Li7Nb12N24 (P-1), on the lattice of Li7Nb12O24 by r²SCAN => DOS within ~0.4 eV of EF 0.229 states/eV per atom, modulus of rigidity (Hill average) 42.73 GPa, E_Hill 115.7 GPa, ν_VRH 0.354, aggregate compressional wave velocity VP 5.963 km/s, polycrystalline transverse sound velocity 2.834 km/s
Pd5AuSb3 (P63/mcm), at 2.5 GPa by HSE => DOS within ~0.4 eV of EF 0.306 states/eV per atom
TiPdGe (Pnma), +1% uniaxial strain along [001], other dimensions held by r²SCAN (remark: doubtful: the average over energy may be far from the value at the Fermi level itself, and can even change the other way) => DOS within ~0.4 eV of EF 0.429 states/eV per atom
LaCuSb (P63/mmc) by HSE => DOS within ~0.4 eV of EF 0.144 states/eV per atom
Ni9AuSn2 (P4/mmm) by MVS => DOS within ~0.4 eV of EF 1.010 states/eV per atom, spin polarization near EF -51.63 %, maximum site-projected spin moment 0.653 μB
Hf4Ta4MnRu7 (P-43m) by r²SCAN => DOS within ~0.4 eV of EF 0.729 states/eV per atom
TaNbCN (P-1) by GGA-PBEsol => DOS within ~0.4 eV of EF 0.324 states/eV per atom
Co5Pd2Ni5 (C2/m), -3% biaxial strain in the (010) plane, other dimensions held by GGA-PBEsol => DOS within ~0.4 eV of EF 1.104 states/eV per atom, spin polarization near EF -61.63 %, maximum site-projected spin moment 1.691 μB, strain energy 34.35 meV atom⁻¹, avg. in-plane stress (+ = tension) -17.66 GPa
In2Ga5Bi7 (R3m) by LDA => DOS within ~0.4 eV of EF 0.145 states/eV per atom
RaCrS2 (P4/nmm), spins ferromagnetic by r²SCAN => DOS within ~0.4 eV of EF 0.189 states/eV per atom, spin polarization near EF 99.63 %, maximum site-projected spin moment 3.522 μB
HfIr6Sn (Amm2) by GGA-PBEsol => DOS within ~0.4 eV of EF 0.762 states/eV per atom, total-energy difference E − E(ordered P4/mmm) 11.21 meV atom⁻¹
Nb6Cr5Ni (Immm), -3.6% uniaxial strain along [001], other dimensions held by HSE => DOS within ~0.4 eV of EF 0.608 states/eV per atom, strain energy 19.48 meV atom⁻¹, uniaxial tensile stress (negative in compression) -12.35 GPa